* Si2GeC in Cm: PBE+D3 DOS within ~0.2 eV of E_F 0.121 states/eV per atom
* AgCuAl4 in P4/mmm: DFT (PBEsol) DOS within ~0.2 eV of E_F 0.327 states/eV per atom